When Co-for-Ni substitution at the NiGe/Ge interface, NiGe(101) ∥ Ge(111) (impurity sheet density 1.79×10¹⁴ cm⁻²) is calculated with r2SCAN meta-GGA (remark: an idealized interface; this method failed its lab check), the segregation energy from bulk NiGe is -0.16 eV and the change in n-type Schottky barrier height (doped − undoped) is 0.01 eV.
When the Re2P/AlN(0001) interface is calculated with r2SCAN meta-GGA, the interfacial energy γ is 1.85 J m⁻².
We ran r2SCAN+rVV10 on cubic Ir3Ge7(110) on an orthorhombic Si2CN4(100) substrate (remark: this method failed a lab check: work of separation) and found that its work of separation W_sep is 1.26 J m⁻².
When an In0.25Ga0.75P0.375Sb0.625/AlP1−xSbx (x = 0.5625) heterostructure, (001) orientation, at the in-plane lattice constant of InP is calculated with HSE06+SOC, the barrier height for holes going from In0.25Ga0.75P0.375Sb0.625 to AlP0.4375Sb0.5625 is 0.555 eV and the computed bandgap of AlP0.4375Sb0.5625 is 1.367 eV.
We ran a dielectric-dependent hybrid+SOC on a β-AlGaO3/β-(AlxGa1−x)2O3 (x = 0.375) heterostructure, (−201) orientation, at the in-plane lattice constant of β-Ga2O3 (remark: this method failed a lab check: barrier for holes) and found that its barrier height for holes going from β-AlGaO3 to β-Al0.75Ga1.25O3 is -0.062 eV.
We ran a dielectric-dependent hybrid+SOC on a β-Al1.25In0.5Ga0.25O3/β-Al1.5In0.25Ga0.25O3 heterostructure, (010) orientation, at the in-plane lattice constant of β-Al1.5In0.25Ga0.25O3 (remark: this method failed a lab check: barrier for holes) and found that its barrier height for holes going from β-Al1.25In0.5Ga0.25O3 to β-Al1.5In0.25Ga0.25O3 is 0.012 eV.
We ran r2SCAN+rVV10 on hexagonal Zr(10-10) on an orthorhombic Zn2SnO4(101) [spinel (111)] substrate (remark: this method failed a lab check: work of separation) and found that its work of separation W_sep is 3.21 J m⁻².
When the Ti2Ga/4H-SiC(0001) interface is calculated with r2SCAN with HSE06 band edges (remark: this method failed its lab check), the Schottky barrier to the conduction band is 1.00 eV and the Schottky barrier to the valence band is 2.13 eV.
We ran r2SCAN+rVV10 with HSE06 band edges on P63/mmc WSe2(0001) on I-42d AgAlTe2(103) and found that its barrier height for holes going from WSe2 to AgAlTe2 is 0.32 eV and its barrier height for electrons going from AgAlTe2 to WSe2 is -0.23 eV.
We ran r2SCAN meta-GGA on Ge in place of In at the interface of TiN(001) on InP(001) (1.43×10¹⁴ per cm²) (remark: a nearly equal site gives another shift; the Fermi level reaches a band edge; an idealized interface; this method failed its lab check on Si and Ge) and found that its change in n-type Schottky barrier height (doped − undoped) is -0.01 eV.
When Al in place of Si at the interface of C54-TiSi2(010) on Si(001) (0.67×10¹⁴ per cm²) is calculated with r2SCAN meta-GGA (remark: an idealized interface; this method failed its lab check), the change in n-type Schottky barrier height (doped − undoped) is 0.03 eV.
When rhombohedral PdCoO2(0001) on a β-FeSi2(201) substrate is calculated with r2SCAN+rVV10, the closest atomic contact across the interface is 2.24 angstrom and the interfacial dipole is -0.30 eV.